monoclinic ZrO2 in P21/c, La on Zr's site, charge +2, spin 3/2, about C1 symmetry, nucleus: O with 1 O at 2.10 Å and 4 Zr at 2.22 to 2.45 Å, 7.07 Å from the atom with the most spin; HSE06 hybrid DFT (remark: a lower, rearranged state exists); ¹⁷O principal hyperfine coupling constant (smallest in magnitude) 0.22 MHz; principal component of A(¹⁷O) with the second-largest magnitude 0.50 MHz; largest-magnitude principal value of the ¹⁷O hyperfine tensor -73.5 MHz; core-polarization contribution to the ¹⁷O isotropic hyperfine coupling constant 21.2 MHz
surface dissociation step CHNH2* + * → CNH2* + H* on Ni/Si-terminated NiSi(111); harmonic transition-state theory on RPBE//rev-vdW-DF2; log10 kf(200 °C) in s⁻¹ 2.6; log10 kf(300 °C) in s⁻¹ 4.7; log10 kf(400 °C) in s⁻¹ 6.1; 300 °C reverse rate constant per site at unit coverages, log10(k/s⁻¹) 7.3
dissociative attachment process e + ZrOF → F + ZrO⁻ in the gas phase; PBE0-D3(BJ)//ωB97X-D3(BJ) (remark: not checked against measurements); thermochemical threshold Eth(0 K) 5.14 eV
gas-phase dissociation ZnEt(OtBu) → Zn(OtBu) + C2H5; PBE0-D3(BJ)//ωB97X-D3(BJ) (remark: not checked against measurements); bond dissociation energy at 0 K 2.84 eV
hydroxylated anatase TiO2(001), with 4.7 terminal OH per nm², surface Ti atom (bonded to 6 O; 1.5 Å below the adsorbate-free surface's top heavy atom) beside the adsorbed product of the step O-H* + MoO2Cl2 → O-MoO2Cl* + HCl, coverage 0.78 per nm²; HSE06 ΔSCF on r2SCAN+rVV10 geometries (remark: its lab check passed, but had no case like this; the real surface's full reconstruction is left out; the product may have lower forms; less sure for a transition metal in a compound); binding energy offset of the titanium 2p3/2 photoemission peak from the substrate's own peak -0.12 eV
oxygen vacancy with incorporated chlorine near the interface between amorphous SiO2 and the amorphous InGaZnO4 beneath it, 3.3 Å into the amorphous InGaZnO4 from interface 1; HSE06 hybrid DFT (remark: one site in one model; shallow levels aren't counted; includes a wider rearrangement of the stack); charge state stable throughout the band gap of amorphous InGaZnO4 1 e
otherwise Cl-saturated Si(001)(2×1), reaction Ge2H6(g) → GeH3* + GeH3* (dissociative adsorption) at the two atoms of one dimer (bare Si and bare Si), 2.36 nm² cell; transition-state theory on r2SCAN+rVV10 (remark: this method missed its lab check on barriers; a lower path may exist); log10 of the number of barrier crossings per second per free site from the gas at 1 Torr, 400 °C 0.5; log10 of the number of barrier crossings per second per free site from the gas at 1 Torr, 600 °C 0.9; log10 of the number of barrier crossings per second per free site from the gas at 1 Torr, 800 °C 1.1; log10 of the number of barrier crossings per second per free site from the gas at 1 Torr, 1000 °C 1.3; log10 of the rate constant in s⁻¹ from the adsorbed state at 400 °C 6.3; log10 of the rate constant in s⁻¹ from the adsorbed state at 600 °C 7.8
bare Ru(0001) surface, C atom (bonded to 3 H and C; one of 2 alike) of intact adsorbed iPrOH, coverage 0.99 per nm²; PBEsol ΔSCF on r2SCAN+rVV10 geometries; C 1s BE (vs. EF, one-point calibration to experiment) 284.52 eV
Ta2Be in I4/mcm, no. 140, r2SCAN structure; r2SCAN with spin–orbit coupling; ballistic conductance per unit area across the (001) plane 0.693 ×10¹⁵ S/m²; ballistic conductance per unit area across the (100) plane 0.538 ×10¹⁵ S/m²; ballistic conductance per unit area across the (110) plane 0.555 ×10¹⁵ S/m²; ballistic conductance per unit area across the (101) plane 0.663 ×10¹⁵ S/m²; ballistic conductance per unit area across the (111) plane 0.643 ×10¹⁵ S/m²
amorphous In-Ga-Zn oxide (In:Ga:Zn = 1:3:2), O atom (bonded to 2 Ga and 2 Zn; 2.98 Å from the defect) at an O vacancy holding one H (charge -1; as H on metal; the missing O was bonded to 1 In and 3 Ga; nearest metals Ga at 1.8 Å, Ga at 2.2 Å, In at 2.2 Å, Ga at 2.4 Å and Ga at 3.0 Å); r2SCAN meta-GGA (remark: such values missed their lab check; a learned potential made the glass; metals trap two of the electrons, and in HSE06 such forms are almost never as stable as charge +1; includes a lasting rearrangement of the glass); ¹⁷O quadrupolar coupling constant C_Q 3.86 MHz; ηQ 0.23
amorphous In-Ga-Zn-O (In:Ga:Zn = 4:1:1), O atom (bonded to 4 In at 2.11 to 2.40 Å), defect-free, quenched sample 3; r2SCAN meta-GGA (remark: such values missed their lab check; a learned potential made the glass); ¹⁷O quadrupolar coupling constant C_Q 2.91 MHz; ηQ 0.20
the gas-phase dissociative ionization e⁻ + TiF(OH)3 → Ti(OH)3 + F⁺ + 2 e⁻; PBE0-D3(BJ)//ωB97X-D3(BJ) (remark: not checked against measurements); thermochemical threshold Eth(0 K) 23.11 eV
bond scission of adsorbed CH3COH that gives CH2COH* and H* on rhodium (111); harmonic transition-state theory on r2SCAN+rVV10//rev-vdW-DF2 (remark: the same calculation in rev-vdW-DF2 missed its lab check on barriers; the slab's lower magnetic state isn't used); log10 kf(200 °C) in s⁻¹ 8.2; log10 kf(300 °C) in s⁻¹ 8.9; log10 kf(400 °C) in s⁻¹ 9.3; 300 °C reverse rate constant per site at unit coverages, log10(k/s⁻¹) 7.3
electron-induced dipolar dissociation of gaseous ZrCl2(NH2)2 into ZrCl2(NH2)⁺ and NH2⁻; ωB97M-V//ωB97X-D3(BJ) (remark: not checked against measurements); thermochemical threshold Eth(0 K) 10.70 eV
Fe (single atom) / free-standing pristine 1L 1T-PtSe2; RPBE on r2SCAN+rVV10 geometries (remark: the same calculation in r2SCAN+rVV10 missed its lab check); binding energy at the most stable site, relative to the free atom (positive = bound) 2.41 eV
clean (100) surface of TiN, reaction GaMe3 → C3H8Ga* + H* (by C-H scission, on the surface's metal atoms; GaMe3 = trimethylgallium), 1.16 nm² cell; optB88-vdW//r2SCAN+rVV10 (remark: r2SCAN+rVV10 missed its lab check on barriers); reaction barrier from the adsorbed state 1.83 eV; ΔE‡ relative to the separated reactants 0.51 eV
nitrogen-doped polar orthorhombic HfO2 (space group Pca2_1), N on 9.38% of anion sites, compensating V_O on 4.69% of O sites, stress-free, Hf32O55N6 cell, single domain, axis 1 the long one and 3 along the polarization as counted from fluorite; HSE06 hybrid DFT (remark: not checked against measurements; the polar phase is strongly distorted); second-order elastic constant C11 363 GPa; second-order elastic constant C22 412 GPa; second-order elastic constant C33 438 GPa; second-order elastic constant C23 140 GPa; second-order elastic constant C13 105 GPa; second-order elastic constant C12 136 GPa
tetragonal pentatungsten trisilicide; rev-vdW-DF2; minimum Si-Si distance 2.481 Å; nearest Si–W separation 2.535 Å; minimum W-W distance 2.481 Å
amorphous indium-zinc oxide (1:5 In:Zn), Zn atom (bonded to 4 O; 3.88 Å from the defect) at an O vacancy (charge 0; the missing O was bonded to 4 Zn; nearest metals Zn at 1.4 Å, Zn at 1.7 Å, Zn at 2.1 Å, Zn at 2.5 Å and Zn at 3.6 Å); HSE06 on r2SCAN geometries (remark: such values missed their lab check; a learned potential made the glass; the sign means little, as η is near 1); nuclear quadrupole coupling constant C_Q of ⁶⁷Zn -8.7 MHz
amorphous InGaZnO4 of low density (4.75 g/cm³), O vacancy (charge +1; the missing O was bonded to 2 In, 1 Ga and 1 Zn; nearest metals Ga at 1.9 Å, Zn at 2.4 Å, In at 2.7 Å, In at 2.8 Å and Zn at 3.4 Å); LAK on r2SCAN geometries (remark: not checked against measurements; a learned potential made the glass; this form is never the stable one in HSE06); second-moment width √M2 of the full In, Ga and H ESR hyperfine envelope 270.6 mT; rms EPR linewidth ΔB_rms (whole pattern, In, Ga and H hyperfine structure, top-contributing nucleus left out) 6.8 mT; spin delocalization (participation ratio, fraction of the ~170-atom cell) 0.043
surface dissociation step AlH2(CH2CHCH2)* + * → AlH(CH2CHCH2)* + H* on Al/Ir-terminated IrAl(110); r2SCAN+rVV10//rev-vdW-DF2 (remark: this method puts whole depositions too far uphill; a bond is so stretched that an adsorbate may be little more than its pieces); energy of reaction with all species adsorbed separately -0.25 eV
HfAl2O5 in non-crystalline form, reaction Al-O + H2O → Al-OH + H-O of one molecule with one Al-O bond, at one 1.77 Å bond picked as typical, with the attacked Al bonded to 4 O, and the leaving O to 2 Al and 1 Hf at angles of 113° and 142° to the bond; r2SCAN on r2SCAN+rVV10 geometries (remark: barely checked against measurements; a learned potential made the glass; other bonds change too; probably about 0.2 eV too low, to judge by coupled cluster on molecules; the search is unsure in glasses with a metal; the attacked bond doesn't fully break; a higher saddle may lie on the way); transition state energy ETS (referenced to the free gas and pristine glass) 1.48 eV
bare Ru(0001) against ZrO2(-111) (monoclinic, hydroxylated, 4.5 bridging OH per nm²), initial uptake of tricarbonyl(trimethylenemethane)ruthenium after the inhibitor 3-hexyne (100 Pa; a layer with a one-molecule gap in each cell wherever it stays), precursor at 10 Pa; transition-state theory on rev-vdW-DF2//r2SCAN+rVV10 (no better than guessing on published processes) (remark: this method missed its lab check on sticking probabilities; first steps on ideal surfaces, not a film's selectivity; the limits are for a further step that takes 1 s or no time; this approach missed its lab check on selectivity; uptake on Ru(0001) is rough; uptake on ZrO2 is rough); lower bound on the base-10 logarithm of the uptake rate on Ru(0001) relative to ZrO2 at 150 °C -7.8; lower bound on the base-10 logarithm of the uptake rate on Ru(0001) relative to ZrO2 at 250 °C -6.3; lower bound on the base-10 logarithm of the uptake rate on Ru(0001) relative to ZrO2 at 350 °C -5.3; log10(uptake rate on Ru(0001) / uptake rate on ZrO2) at 150 °C, upper limit -2.0; log10(uptake rate on Ru(0001) / uptake rate on ZrO2) at 250 °C, upper limit 0.7; log10(uptake rate on Ru(0001) / uptake rate on ZrO2) at 350 °C, upper limit 0.6
gaseous YCl2(NCO), name: dichloro(isocyanato)yttrium; ωB97X-D3(BJ); Y–Cl interatomic distance (central atom to ligand) 2.440 Å; Y–N distance 2.133 Å; angle subtended at Y by two Cl atoms 121 °; Cl–Y–N interatomic angle 119 °
TiCl4 adsorbed on bare θ-TaN(0001), ending in Ta, coverage 1.12 per nm², intact; r2SCAN+rVV10 (remark: partly dissociated, with a bond stretched by over 18%; the surface is metastable, as it has a lower form; at best metastable, as a reacted form is lower in r2SCAN+rVV10); net Bader charge of the adsorbate -1.49 e; change in surface work function due to the adsorbate 0.02 eV; absolute value of the Hirshfeld magnetic moment on the adsorbate 0.93 μ_B
an isolated pair of neutral Lu and Tl atoms, lowest electronic state found, relative to the separate atoms; scalar-relativistic MP2 (remark: not checked against measurements; lacks spin-orbit coupling, which matters here); V(r = 2 Å) 4.614 eV; V(r = 2.2 Å) 1.205 eV; V(r = 2.4 Å) -0.374 eV; V(r = 2.6 Å) -1.020 eV
amorphous MoO3 slab with a surface OH density of 4.1 per nm², modeling the native oxide on molybdenum, H2O adsorbed on a full inhibitor layer of aniline (bound by aniline + OH* → C6H6N* + H2O; 2.7 per nm²), 1.46 nm² cell; r2SCAN+rVV10 (remark: this method missed its lab check on layers' densities and losses; one patch of a glass that a learned potential made); adsorption energy for molecular (undissociated) adsorption, negative if favorable -0.63 eV
initially bare Al(111), after adsorbing 10.9 H per nm², 0.83 nm² cell; r2SCAN+rVV10 (remark: a rebuilt layer, which a real surface needn't reach; from a provisional projection); initial (pre-modification) average ICOHP of the surviving Al–Al back bonds of a lifted surface Al that gains 4 H from the added atoms -2.21 eV; ⟨ICOHP⟩ of intact backbonds to Al after modification (lifted surface Al bound to 4 added H) -0.74 eV
gas-phase reaction SeEt2 + H2O → SeEt(OH) + C2H6; ωB97M(2)//PBE0-D3(BJ) (remark: not checked against measurements; the barrier from the reactants' complex may be much higher); ΔH‡ (298 K), one step, relative to separated reactants 360.1 kJ/mol
α-Al2O3 in R-3c, Fe on Al's site, charge -1, spin 2, about C1 symmetry, nucleus: O with 3 Al at 1.80 to 1.92 Å and 1 Fe at 2.00 Å, 2.0 Å from the atom with the most spin; r2SCAN on HSE06 geometries; quadrupolar coupling constant χ of oxygen-17 1.83 MHz; spin density integrated over the atom's Voronoi cell 0.055 electrons
non-polar orthorhombic (Pbcn) Hf0.5Zr0.5O2 with Si on 3.12% of the cation sites, stress-free, one quasi-random Zr16Hf15SiO64 cell; HSE06 on r2SCAN+rVV10 geometries (remark: not checked against measurements); relative energy (polar Pca2_1 phase = 0) 9.6 meV per formula unit
cobalt metal in P63/mmc, no. 194, suspended (11-20)-oriented film, 0.49 nm in thickness,, 4 atomic layers; DFT (PBEsol) (remark: this method missed its lab check on elements' work functions); Φ 4.58 eV